Computed values

## tetragonal Pb₂Pd (space group I4/mcm)
DFT-r2SCAN results
density ρ: 12.15 g/cc
energy relative to competing phases: 0 meV atom⁻¹
cohesive energy: 3.45 eV per atom
density of states at the Fermi level: 0.53 per eV per atom